| Compound | Symmetry | System | Functional | Remark | Result | experiment |
|---|---|---|---|---|---|---|
| HfZr3Se12 | Cm | - | rev-vdW-DF2 | doubtful: it includes the strain energy of another functional's geometry | formation energy from the elements -1.06 eV per atom | - |
| CsKPtTe2 (cesium potassium platinum telluride) | Imm2 | - | HISS | - | Debye temperature (elastic) 119.9 K | - |
| Hf4ZrC2N3 | C2/m | (100) surface, 9.3 Å film | r2SCAN+rVV10+SOC | doubtful: it includes the strain energy of another functional's geometry | surface energy σ 3.22 J/m^2 | - |
| GeSeTe | Pmm2 | 2D form, 1-layer slab | HSE06+D3(BJ) | doubtful: it includes the strain energy of another functional's geometry | formation energy from the elements 0.07 eV per atom | - |
| intermetallic TaRh(001) slab | P2/m | film thickness 4.5 Å | DFT-PBEsol | - | electronic DOS in a window of about ±0.2 eV centered on the Fermi energy 1.231 states/eV per atom | - |
| W2TiMoSe8 (tungsten titanium molybdenum selenide) | Pmm2 | - | optPBE-vdW | doubtful: the average over energy may be far from the value at the Fermi level itself, and can even change the other way | electronic DOS in a window of about ±0.4 eV centered on the Fermi energy 0.345 states/eV per atom | - |
| intermetallic Ba3Ag2Sn2(010) slab | C2/m | film thickness 9.9 Å | mBEEF | doubtful: it includes the strain energy of another functional's geometry | surface energy σ 0.56 J/m^2 | - |
| InSeO3F(010) slab | P2_1/m | film thickness 10.2 Å | DFT-PBEsol | - | valence band maximum below the vacuum level 7.05 eV | - |
| BaOsF6 (barium osmium fluoride) | R-3 | (11-20) face, film thickness 7.5 Å | DFT (r2SCAN) | - | average nearest-neighbor distance 2.038 angstrom; separation of the film's two opposite outermost atomic planes 6.688 angstrom; shortest interatomic contact 1.884 angstrom | - |
| Ti2Se3 (titanium selenide) | P2_1/m | neutral Ti self-interstitial (Ti_i), 30 atoms/cell | DFT (r2SCAN) | - | maximum host-atom displacement 0.195 angstrom | - |
| Hf4Ti2PdSb (hafnium titanium palladium antimonide) | Pm | - | DFT (r2SCAN) | - | average distance between Ti and its 14 nearest neighbours 3.118 angstrom; average distance between Hf and its 14 nearest neighbours 3.124 angstrom | - |
| intermetallic MgAg2Cu(110) slab | Fm-3m | film thickness 8.9 Å | hybrid DFT (HSE06) | - | calculated band-gap energy 0.00 eV | - |
| LuCu2O4 (lutetium copper oxide) | I4_1/a | - | PBEsol+DMFT | - | highest instantaneous on-site magnetic moment of the d electrons 0.862 μB | - |
| Cs2KHSe2O8 | C2/m | - | AM05 | doubtful | hole effective mass (harmonic mean over directions) 5.840 m_e | - |
| diindium pentatelluride(II) | C2/c | 2D form, 3 ML | r2SCAN+D3(BJ) | doubtful: the cells may differ in a second way, such as a distortion that only some of them made, so their differences needn't come from the stated change | cleavage energy E_cl 0.31 J/m^2 | - |
| Pb4Sn3S7 | Imm2 | neutral S-on-Pb antisite (site 3 of 4), 28-atom cell | AM05 | - | calculated E_gap (HOMO-LUMO) 0.000 eV | - |
| BaTeI(010) slab | Immm | film thickness 16.2 Å | hybrid DFT (HSE06) | - | valence band maximum below the vacuum level 5.23 eV | - |
| intermetallic CrCoPt2(100) slab | I4/mmm | film thickness 3.7 Å | DFT (LDA) | not the ground state | work function 5.06 eV | - |
| antifluorite Li2S | Fm-3m | - | WC | doubtful: it includes the strain energy of another functional's geometry | formation energy from the elements -1.36 eV per atom | formation enthalpy -441.4 kJ/mol (298.15 K) |
| YTaN2 (yttrium tantalum nitride) | P6_3/mmc | - | hybrid DFT (HSE06) | - | electronic DOS in a window of about ±0.4 eV centered on the Fermi energy 0.025 states/eV per atom | - |
| intermetallic La4RuZn2 | C2/m | substitutional Co on the Ru site (Co_Ru), on 1 of 4 sublattice sites | hybrid DFT (HSE06) | doubtful: it includes the strain energy of another functional's geometry | substitution energy 1.64 eV | - |
| Zn4SeTe2S | Cm | - | PET-OMat-S (machine-learned potential) | - | B_0 51 GPa | - |
| intermetallic FePd2Cu(110) slab | P4/mmm | film thickness 5.8 Å | EAM (force field) | - | surface energy σ 1.67 J/m^2 | - |
| YZnPS | - | neutral Zn vacancy (V_Zn) in a sheet, 32 atoms/cell | GAM | doubtful | work function 6.43 eV | - |